{"formula": "InGaZnO4", "sg": "P2/m", "case": "substitutional Se impurity at the O site, Ga/Zn row ordering, q = 0, O site with d(Ga–O) = 1.94 Å (×1) and d(In–O) = 2.21–2.23 Å (×3)", "xc": "DFT-r2SCAN", "remark": "such values missed their lab check, which had only other elements", "initial-state Ga 2p binding-energy shift from the perfect crystal (one atom 2.3 Å from the defect's centre) [eV]": 0.33, "initial-state In 3d binding-energy shift from the perfect crystal (mean over 3 atoms 2.5 Å from the defect's centre) [eV]": 0.16}